Computed values

Q: What does GGA-PBEsol give for MnPtPd2 (space group P4/mmm, No. 123)?
A: The Poisson's ratio (Voigt–Reuss–Hill average) is 0.322, the polycrystalline longitudinal sound velocity is 4.799 km/s, the polycrystalline transverse sound velocity is 2.460 km/s and the Debye temperature Θ_D from the average sound velocity is 338.1 K.

Q: What does GGA-PBEsol give for LiHfCoGe (space group F-43m, No. 216) (with the lattice vectors of LiHfIrGe)?
A: The avg. NN distance r_NN is 2.678 Å and the average of the 8 shortest interatomic distances from the Co site is 2.678 Å.

Task: estimate the PET-OMAD-S (machine-learned potential) result for BaRh3Ge2 (space group P6/mmm, No. 191).
Answer: E_f -0.68 eV per atom

Q: What does PBEsol+DMFT give for Mn3FeB3C (space group Pm)?
A: The maximum dynamically screened moment of a d shell in the paramagnetic state is 1.075 μ_B, the maximum equal-time d-shell moment is 2.163 μ_B and the quasiparticle mass enhancement is 2.349.

Q: What does HSE06 hybrid DFT give for zinc-blende BeSe (-1% biaxial strain parallel to (111))?
A: The calculated E_g^dir is 5.516 eV, the m_h* (harmonic average over directions) is 0.353 mₑ, the strain energy is 2.263 meV/atom and the mean in-plane stress (negative in compression) is -2.058 GPa.
In the lab, unstrained BeSe (zincblende, F-43m) shows a smallest direct gap of 5.5 eV (direct gap at zone centre).

Q: What does GGA-PBEsol give for Fe2Co7 (space group P-31m)?
A: The calculated density is 9.144 g/cc, the avg. NN distance r_NN is 2.443 Å, the lattice parameter along the a axis is 4.266 Å, the c is 6.039 Å and the average of the 12 shortest interatomic distances from the Co site is 2.462 Å.

Task: estimate the SevenNet-l3i5 (machine-learned potential) result for K6Fe2O5 (space group Cm, No. 8) (+1.6% uniaxial strain parallel to [001]).
Answer: volume 21.3 Å³/atom

Task: estimate the HSE06 hybrid DFT result for Sc4SbTe4 (space group C2/m, No. 12) (+2% strain along the [001] axis, no transverse cell relaxation).
Answer: density of states within about 0.2 eV of the Fermi energy 0.265 states/eV per atom, strain energy 2.574 meV/atom and uniaxial tensile stress (negative in compression) 1.445 GPa

Task: estimate the MACE-MPA-0+D3(BJ) (machine-learned potential) result for InSiS3 (space group P-31m, No. 162) (+1% uniaxial strain parallel to [1-100]).
Answer: strain energy 0.647 meV/atom and uniaxial tensile stress (negative in compression) 0.949 GPa

Task: estimate the r2SCAN+D3(BJ) result for Kr (space group P6_3/mmc, No. 194) (under 0.5 GPa pressure).
Answer: conduction-band effective mass 0.44 mₑ
In experiments on Kr (solid, Fm-3m) at ambient pressure, the electron mass is 0.5 m_e (from Wannier series of methyl iodide impurity, impurity absorption spectra).

Q: What does r2SCAN meta-GGA give for CsMg3ZnPAs2 (space group Pmm2, No. 25) (-1% biaxial strain parallel to (010))?
A: The calculated energy band gap is 1.35 eV.

Q: What does GGA-PBEsol give for YIrSi3 (space group I4mm)?
A: The E_f is -0.85 eV per atom.

Task: estimate the r2SCAN meta-GGA result for BaSc2FeO6 (space group R-3, No. 148).
Answer: volume 13.3 Å³/atom

Task: estimate the GGA-PBEsol result for Pt5Ni (space group Cmmm, No. 65).
Answer: calculated energy band gap 0.00 eV

Q: What does rVV10 give for CTe2 (space group Pbcn, No. 60) (under 0.5 GPa pressure) (remark: doubtful)?
A: The m_h* (harmonic average over directions) is 0.253 mₑ.

Q: What does GGA-PBEsol give for α-WO3 (space group P4/ncc, No. 130) (+0.75% uniaxial strain parallel to [001]) (remark: doubtful)?
A: The m_h* (harmonic average over directions) is 1.774 mₑ.